chalcopyrite CdGeAs2 (I-42d), (110) surface, 16.8 Å film
functional: PBE
remark: doubtful: it includes the strain energy of another functional's geometry
surface formation energy: 0.5 J m⁻²

Sc3InAlN5 (I4mm), (110) surface, 6.7 Å film
functional: PET-OMat-S (machine-learned potential)
surface formation energy: 0.9 J m⁻²